First-principles data

Calculations on Sc2Re2B2C in C2/m (double counting: fixed, bands: r2scan, kelvin: 600) with r²SCAN+DMFT at 600 K with a fixed double counting, paramagnetic yield a gap in the paramagnetic DMFT spectral function of 0.0 eV, a mass renormalisation factor within DMFT of 1.03, a largest screened local moment along one axis from paramagnetic DMFT of 0.03 μB and a largest DMFT instantaneous local moment m_inst along the spin quantisation axis of 1.66 μB.

With PBEsol+DMFT at 600 K with a fixed double counting, paramagnetic, we obtain for Cr2TiS4 in C2/m a gap in the paramagnetic DMFT spectral function of 0.0 eV, a largest DMFT instantaneous local moment m_inst along the spin quantisation axis of 3.55 μB and a DMFT local moment m_loc on long timescales of 3.33 μB.

Calculations on Ti2InN in P63/mmc with r²SCAN+DMFT at 600 K with a fixed double counting, paramagnetic yield a gap in the paramagnetic DMFT spectral function of 0.0 eV, a mass renormalisation factor within DMFT of 1.20, a DMFT electronic specific heat coefficient per formula unit of 6.1 mJ/(mol K²), a largest DMFT instantaneous local moment m_inst along the spin quantisation axis of 1.54 μB and a largest screened local moment along one axis from paramagnetic DMFT of 0.10 μB. Experiment gives it a band gap of 0 eV (Cr2AlC type, a metal, no gap).

With PBEsol+DMFT at 600 K with a fixed double counting, paramagnetic, we obtain for LiFe2F6 in P42nm (double counting: fixed, bands: pbesol, kelvin: 600) a gap in the paramagnetic DMFT spectral function of 0.8 eV, a largest screened local moment along one axis from paramagnetic DMFT of 4.63 μB and a largest DMFT instantaneous local moment m_inst along the spin quantisation axis of 4.66 μB.

Calculations on iron monoboride (FeB) in Cmcm (u: 6.6, double counting: fixed, bands: r2scan, kelvin: 600) with r²SCAN+DMFT at 600 K with U = 6.6 eV and a fixed double counting, paramagnetic yield a gap in the paramagnetic DMFT spectral function of 0.0 eV, a largest screened local moment along one axis from paramagnetic DMFT of 0.86 μB and a largest DMFT instantaneous local moment m_inst along the spin quantisation axis of 1.87 μB. In the lab, FeB (Pnma) shows a band gap of 0 eV (a metal, no gap).

With PBEsol+DMFT at 600 K with a fixed double counting, paramagnetic, we obtain for NbFe in R-3m a gap in the paramagnetic DMFT spectral function of 0.0 eV, a mass renormalisation factor within DMFT of 1.97, a DMFT electronic specific heat coefficient per formula unit of 20.0 mJ/(mol K²), a largest DMFT instantaneous local moment m_inst along the spin quantisation axis of 2.03 μB and a DMFT local moment m_loc on long timescales of 0.96 μB.

With PBEsol+DMFT at 600 K with a fixed double counting, paramagnetic, we obtain for GdNi2Ga in Pnma (double counting: fixed, bands: pbesol, kelvin: 600) a gap in the paramagnetic DMFT spectral function of 0.0 eV, a mass renormalisation factor within DMFT of 1.18, a DMFT electronic specific heat coefficient per formula unit of 7.4 mJ/(mol K²), a largest screened local moment along one axis from paramagnetic DMFT of 0.04 μB and a largest DMFT instantaneous local moment m_inst along the spin quantisation axis of 0.99 μB.

Calculations on L21 Co2MnAl with PBEsol+DMFT at 600 K with a fixed double counting, paramagnetic yield a gap in the paramagnetic DMFT spectral function of 0.0 eV, a largest DMFT instantaneous local moment m_inst along the spin quantisation axis of 3.46 μB and a DMFT local moment m_loc on long timescales of 3.23 μB.